| formula | space group | method | remark | E<sub>form</sub> [eV/atom] |
|---|---|---|---|---|
| orthorhombic Lu<sub>6</sub>PS<sub>4</sub> | Cmcm, #63 | DFT-r2SCAN | - | -1.83 |
| tetragonal GaPt<sub>2</sub>YGe | P4/nmm, #129 | r²SCAN+SOC | doubtful: it includes the strain energy of another functional's geometry | -1.00 |
| trigonal Ti<sub>3</sub>HfC<sub>2</sub>As<sub>2</sub> | P3m1, #156 | r²SCAN+SOC | doubtful: it includes the strain energy of another functional's geometry | -1.05 |
| Ca2IrPdZn | Imm2 | DFT-HSE06 | doubtful: it includes the strain energy of another functional's geometry | -0.60 |